- intermetallic Sc6Mg5Ga (Cmmm): DFT-r2SCAN shortest Sc–Ga bond length 2.96 angstrom, shortest Sc–Mg bond length 3.02 angstrom
- YNi2Ga2 (I4/mmm): DFT-r2SCAN shortest Ni–Ga bond length 2.35 angstrom, shortest Y–Ga bond length 3.11 angstrom
- yttrium copper oxide Y2Cu2O5 (C2/m): DFT-r2SCAN shortest Cu–O bond length 1.88 angstrom, shortest Y–O bond length 2.26 angstrom
- strontium palladium zinc germanide SrPdZnGe2 (I-4m2): DFT-r2SCAN shortest Pd–Ge bond length 2.56 angstrom, shortest Zn–Ge bond length 2.56 angstrom, shortest Sr–Ge bond length 3.31 angstrom
- iron nitride Fe2N (P-1): DFT-r2SCAN shortest Fe–N bond length 1.85 angstrom
- intermetallic Mg3Zr4 (P6_3/m): DFT-r2SCAN shortest Mg–Zr bond length 3.11 angstrom, Zr–Zr nearest-neighbor distance 3.11 angstrom
- intermetallic FePt2Ag (R-3m): DFT-r2SCAN shortest Fe–Pt bond length 2.63 angstrom, Ag–Ag nearest-neighbor distance 2.77 angstrom
- intermetallic FePdAgAu (P4mm): DFT-r2SCAN shortest Fe–Pd bond length 2.62 angstrom, shortest Fe–Au bond length 2.74 angstrom, Ag–Ag nearest-neighbor distance 2.82 angstrom
- NdCl3·6H2O (P2/c): r2SCAN+rVV10 shortest O–H bond length 0.97 angstrom, shortest H–Cl bond length 2.12 angstrom, shortest Nd–O bond length 2.43 angstrom
- lithium silver uranium telluride Li3AgU2Te6 (C2/m): r2SCAN+rVV10 shortest Li–Te bond length 2.96 angstrom, shortest U–Te bond length 3.04 angstrom, shortest Ag–Te bond length 3.07 angstrom
- cadmium neptunium oxide CdNp4O12 (P-1): DFT-r2SCAN shortest Np–O bond length 1.89 angstrom, shortest Cd–O bond length 2.23 angstrom
- lanthanum cerium plutonium nitride La2CePuN4 (P2/m): DFT-r2SCAN shortest Ce–N bond length 2.47 angstrom, shortest Pu–N bond length 2.48 angstrom, shortest La–N bond length 2.66 angstrom
- intermetallic ZrVCo4 (F-43m): DFT-r2SCAN Co–Co nearest-neighbor distance 2.39 angstrom, shortest V–Co bond length 2.81 angstrom, shortest Zr–Co bond length 2.82 angstrom
- Pu2NSCl2 (Pmc2_1): r2SCAN+rVV10 shortest Pu–N bond length 2.26 angstrom, shortest Pu–S bond length 2.69 angstrom, shortest Pu–Cl bond length 2.70 angstrom
- intermetallic SrMgIn2 (Cmcm): DFT-r2SCAN In–In nearest-neighbor distance 2.94 angstrom, shortest Mg–In bond length 3.07 angstrom, shortest Sr–In bond length 3.42 angstrom
- Ca2Cu4SnSb3 (P-4m2): DFT-r2SCAN shortest Cu–Sb bond length 2.52 angstrom, shortest Cu–Sn bond length 2.68 angstrom, shortest Ca–Sb bond length 3.29 angstrom